formula & space group & theory & bulk modulus K [GPa] \\
\hline
CrMoN$_{2}$ & P3m1 & SevenNet-0 (machine-learned potential) & 311 \\
Ge$_{3}$Si$_{7}$ & Imm2 & GFN1-xTB (tight binding) & 81 \\